Simulation summary

Formula & Symmetry & Theory & Result \\
\hline
Cu3Pd6Sn & P2_1/m, #11 & r²SCAN & ⟨q_Bader⟩(Pd) -0.27 e; ⟨q_Bader⟩(Cu) 0.25 e; ⟨q_Bader⟩(Sn) 0.86 e \\
Cr5Mn & Cmmm, #65 & r²SCAN & average volume per atom 13 Å^3/atom \\
B6FeSc2 & Pbam, #55 & r²SCAN & ⟨ε2^inter⟩ (800–2500 nm) 20 \\
O6RbTaTe & P-31c, #163 & r²SCAN & ⟨q_Bader⟩(Rb) 0.91 e; ⟨q_Bader⟩(Ta) 3.01 e; ⟨q_Bader⟩(Te) 3.42 e; ⟨q_Bader⟩(O) -1.22 e \\